Relaxed structures from a DFT study of Rh (Fm-3m); in tension along [211]

They can include metastable forms, forms that only their symmetry keeps from distorting, and reference structures, such as a clean host or a free molecule. Many lattices were held, and may come from another functional.

The crystal (Rh), relaxed in r2SCAN with its tensile strain held at 1% and its other strains free:
{"group": "C2/m", "cell": {"a": 4.655, "b": 2.68, "c": 2.689, "beta": 124.69}, "sites": [["Rh", "2a", 0, 0, 0]]}

The crystal (Rh), relaxed in r2SCAN with its tensile strain held at 2.5% and its other strains free:
{"group": "C2/m", "cell": {"a": 4.657, "b": 2.67, "c": 2.692, "beta": 123.82}, "sites": [["Rh", "2a", 0, 0, 0]]}

The crystal (Rh), relaxed in r2SCAN with its tensile strain held at 5% and its other strains free:
{"group": "C2/m", "cell": {"a": 4.659, "b": 2.656, "c": 2.696, "beta": 122.37}, "sites": [["Rh", "2a", 0, 0, 0]]}

The crystal (Rh), relaxed in r2SCAN with its tensile strain held at 7.5% and its other strains free:
{"group": "C2/m", "cell": {"a": 4.662, "b": 2.643, "c": 2.699, "beta": 120.9}, "sites": [["Rh", "2a", 0, 0, 0]]}

The crystal (Rh), relaxed in r2SCAN with its tensile strain held at 10% and its other strains free:
{"group": "C2/m", "cell": {"a": 4.664, "b": 2.631, "c": 2.702, "beta": 119.4}, "sites": [["Rh", "2a", 0, 0, 0]]}

The crystal (Rh), relaxed in r2SCAN with its tensile strain held at 12.5% and its other strains free:
{"group": "C2/m", "cell": {"a": 4.665, "b": 2.62, "c": 2.701, "beta": 117.83}, "sites": [["Rh", "2a", 0, 0, 0]]}

The crystal (Rh), relaxed in r2SCAN with its tensile strain held at 17.5% and its other strains free:
{"group": "C2/m", "cell": {"a": 4.676, "b": 2.596, "c": 2.684, "beta": 114.44}, "sites": [["Rh", "2a", 0, 0, 0]]}

The crystal (Rh), relaxed in r2SCAN with its tensile strain held at 15% and its other strains free:
{"group": "C2/m", "cell": {"a": 4.669, "b": 2.607, "c": 2.694, "beta": 116.16}, "sites": [["Rh", "2a", 0, 0, 0]]}

The crystal (Rh), relaxed in PBEsol with its tensile strain held at 1% and its other strains free:
{"group": "C2/m", "cell": {"a": 4.632, "b": 2.666, "c": 2.675, "beta": 124.69}, "sites": [["Rh", "2a", 0, 0, 0]]}

The crystal (Rh), relaxed in PBEsol with its tensile strain held at 2.5% and its other strains free:
{"group": "C2/m", "cell": {"a": 4.634, "b": 2.656, "c": 2.677, "beta": 123.82}, "sites": [["Rh", "2a", 0, 0, 0]]}

The crystal (Rh), relaxed in PBEsol with its tensile strain held at 5% and its other strains free:
{"group": "C2/m", "cell": {"a": 4.637, "b": 2.642, "c": 2.681, "beta": 122.38}, "sites": [["Rh", "2a", 0, 0, 0]]}

The crystal (Rh), relaxed in PBEsol with its tensile strain held at 7.5% and its other strains free:
{"group": "C2/m", "cell": {"a": 4.64, "b": 2.629, "c": 2.685, "beta": 120.9}, "sites": [["Rh", "2a", 0, 0, 0]]}

The crystal (Rh), relaxed in PBEsol with its tensile strain held at 10% and its other strains free:
{"group": "C2/m", "cell": {"a": 4.643, "b": 2.617, "c": 2.687, "beta": 119.41}, "sites": [["Rh", "2a", 0, 0, 0]]}

The crystal (Rh), relaxed in PBEsol with its tensile strain held at 12.5% and its other strains free:
{"group": "C2/m", "cell": {"a": 4.645, "b": 2.605, "c": 2.687, "beta": 117.86}, "sites": [["Rh", "2a", 0, 0, 0]]}

The crystal (Rh), relaxed in PBEsol with its tensile strain held at 17.5% and its other strains free:
{"group": "C2/m", "cell": {"a": 4.659, "b": 2.58, "c": 2.668, "beta": 114.45}, "sites": [["Rh", "2a", 0, 0, 0]]}

The crystal (Rh), relaxed in PBEsol with its tensile strain held at 15% and its other strains free:
{"group": "C2/m", "cell": {"a": 4.651, "b": 2.593, "c": 2.679, "beta": 116.18}, "sites": [["Rh", "2a", 0, 0, 0]]}

The crystal (Rh), relaxed in RPBE with its tensile strain held at 1% and its other strains free:
{"group": "C2/m", "cell": {"a": 4.721, "b": 2.717, "c": 2.727, "beta": 124.69}, "sites": [["Rh", "2a", 0, 0, 0]]}

The crystal (Rh), relaxed in RPBE with its tensile strain held at 2.5% and its other strains free:
{"group": "C2/m", "cell": {"a": 4.723, "b": 2.707, "c": 2.73, "beta": 123.83}, "sites": [["Rh", "2a", 0, 0, 0]]}

The crystal (Rh), relaxed in RPBE with its tensile strain held at 5% and its other strains free:
{"group": "C2/m", "cell": {"a": 4.727, "b": 2.693, "c": 2.734, "beta": 122.39}, "sites": [["Rh", "2a", 0, 0, 0]]}

The crystal (Rh), relaxed in RPBE with its tensile strain held at 7.5% and its other strains free:
{"group": "C2/m", "cell": {"a": 4.73, "b": 2.682, "c": 2.739, "beta": 120.93}, "sites": [["Rh", "2a", 0, 0, 0]]}

The crystal (Rh), relaxed in RPBE with its tensile strain held at 10% and its other strains free:
{"group": "C2/m", "cell": {"a": 4.732, "b": 2.67, "c": 2.742, "beta": 119.44}, "sites": [["Rh", "2a", 0, 0, 0]]}

The crystal (Rh), relaxed in RPBE with its tensile strain held at 12.5% and its other strains free:
{"group": "C2/m", "cell": {"a": 4.735, "b": 2.658, "c": 2.742, "beta": 117.9}, "sites": [["Rh", "2a", 0, 0, 0]]}

The crystal (Rh), relaxed in RPBE with its tensile strain held at 17.5% and its other strains free:
{"group": "C2/m", "cell": {"a": 4.747, "b": 2.634, "c": 2.725, "beta": 114.54}, "sites": [["Rh", "2a", 0, 0, 0]]}

The crystal (Rh), relaxed in RPBE with its tensile strain held at 15% and its other strains free:
{"group": "C2/m", "cell": {"a": 4.74, "b": 2.646, "c": 2.735, "beta": 116.24}, "sites": [["Rh", "2a", 0, 0, 0]]}
